Within LDA, NiPtRu2 in P4/mmm is found to have an electronic density of states near the Fermi level (within about 0.2 eV) of 1.633 states/eV per atom and a mean Fermi speed of 3.038 10⁵ m/s.
Within GFN1-xTB (tight binding), Si2CGe in Pmm2 (+4.5% shear strain between [100] and [001]) is found to have an electronic density of states near the Fermi level (within about 0.2 eV) of 0.103 states/eV per atom, an energy relative to the unstrained structure of 6.937 meV atom⁻¹ and a stress in shear of 2.955 GPa.
Within PBE, BiMnO3 in R3m (-3% biaxial strain in the (11-20) plane) is found to have an electronic density of states near the Fermi level (within about 0.2 eV) of 0.132 states/eV per atom, a spin polarization near the Fermi level of 94.33 %, a maximum atom-resolved spin moment of 3.654 μ_B and a mean in-plane stress (negative in compression) of -5.803 GPa. Measurements on unstrained BiMnO3 (monoclinic perovskite, C2) find an ordered moment of 3.2 μB (for Mn, 20 K, neutron powder diffraction).
Within RPBE, WZr4C5 in R-3m (+2.4% uniaxial strain along [0001]) is found to have an electronic density of states near the Fermi level (within about 0.2 eV) of 0.222 states/eV per atom.
SnCuBaS4 in I4mm was studied in PBE+D3, where its electronic density of states near the Fermi level (within about 0.2 eV) equals 0.661 states/eV per atom.
ZrHfN2 in P4/mmm was studied in PBEsol, where its electronic density of states near the Fermi level (within about 0.2 eV) equals 0.299 states/eV per atom, its mean Fermi speed equals 10.45 10⁵ m/s, its Hill-averaged shear modulus GH equals 169.0 GPa, its Hill-averaged Young's modulus equals 422.2 GPa, its stiffness matrix element C11 equals 502.3 GPa and its stiffness matrix element C12 equals 238.5 GPa.
NiFe3B2 in Fmm2 (+2.25% shear strain between [001] and [100]) was studied in PBEsol, where its electronic density of states near the Fermi level (within about 0.2 eV) equals 0.731 states/eV per atom, its spin polarization near the Fermi level equals -16.81 %, its maximum atom-resolved spin moment equals 2.005 μ_B, its energy relative to the unstrained structure equals 1.830 meV atom⁻¹ and its stress in shear equals 2.964 GPa.
Within r2SCAN, NbTiGe2Si2 in F222 (on the lattice of TiVGe2Si2) is found to have an electronic density of states near the Fermi level (within about 0.2 eV) of 0.231 states/eV per atom.
Within LDA, Ti2CGe MAX phase (remark: doubtful) is found to have an electronic density of states near the Fermi level (within about 0.2 eV) of 0.415 states/eV per atom.
ZrCaSb2Si2 in Imm2 was studied in PBEsol, where its electronic density of states near the Fermi level (within about 0.2 eV) equals 0.583 states/eV per atom.
PtMoSi in I4mm (on the lattice of MoGeSi) was studied in PBEsol, where its electronic density of states near the Fermi level (within about 0.2 eV) equals 0.846 states/eV per atom and its mean Fermi speed equals 3.968 10⁵ m/s.
Ga2NbMn in P21 (on the lattice of MnNbSi2) was studied in r2SCAN, where its electronic density of states near the Fermi level (within about 0.2 eV) equals 0.663 states/eV per atom, its spin polarization near the Fermi level equals 8.07 % and its maximum atom-resolved spin moment equals 2.648 μ_B.
Within r2SCAN, PtWS4 in P-6m2 is found to have an electronic density of states near the Fermi level (within about 0.2 eV) of 0.476 states/eV per atom.
face-centered cubic Pt was studied in LDA, where its electronic density of states near the Fermi level (within about 0.2 eV) equals 1.735 states/eV per atom and its mean Fermi speed equals 4.442 10⁵ m/s.
Within optB88-vdW, ordered Ti0.5Zr0.5SeTe in Pm (remark: doubtful) is found to have an electronic density of states near the Fermi level (within about 0.2 eV) of 0.258 states/eV per atom.
Within PBEsol, ordered GaP0.5Sb0.5 in P3m1 (remark: doubtful) is found to have an electronic density of states near the Fermi level (within about 0.2 eV) of 0.055 states/eV per atom.
CaCdSn2 in P4/mmm was studied in PBE, where its electronic density of states near the Fermi level (within about 0.2 eV) equals 0.454 states/eV per atom.
CuPt-ordered InAs0.5Sb0.5 in R3m was studied in PBE (remark: doubtful), where its electronic density of states near the Fermi level (within about 0.2 eV) equals 0.030 states/eV per atom.
ordered Hf0.25Ti0.75N in C2/m (-3% biaxial strain in the (100) plane, other dimensions held) was studied in r2SCAN, where its electronic density of states near the Fermi level (within about 0.2 eV) equals 0.372 states/eV per atom and its mean in-plane stress (negative in compression) equals -22.92 GPa.
HfCrSb2 in P-3m1 was studied in PBE (remark: not the ground state), where its electronic density of states near the Fermi level (within about 0.2 eV) equals 0.626 states/eV per atom, its mean Fermi speed equals 3.460 10⁵ m/s, its spin polarization near the Fermi level equals 27.19 % and its maximum atom-resolved spin moment equals 2.701 μ_B.
Within PBEsol, BeCo2Ti in Fm-3m (remark: doubtful) is found to have an electronic density of states near the Fermi level (within about 0.2 eV) of 0.174 states/eV per atom.
Within PBEsol, CaTi2Ga2 in P4/nmm (on the lattice of CaTi2Pb2) (remark: doubtful) is found to have an electronic density of states near the Fermi level (within about 0.2 eV) of 1.234 states/eV per atom and a spin polarization near the Fermi level of 2.69 %.
Within AM05, CoFeB2 in Pmn21 is found to have an electronic density of states near the Fermi level (within about 0.2 eV) of 0.609 states/eV per atom, a spin polarization near the Fermi level of -67.02 % and a maximum atom-resolved spin moment of 1.204 μ_B.
Cd2FeDy4Li in R-3m was studied in PBE, where its electronic density of states near the Fermi level (within about 0.2 eV) equals 6.554 states/eV per atom, its spin polarization near the Fermi level equals -89.60 % and its maximum atom-resolved spin moment equals 4.680 μ_B.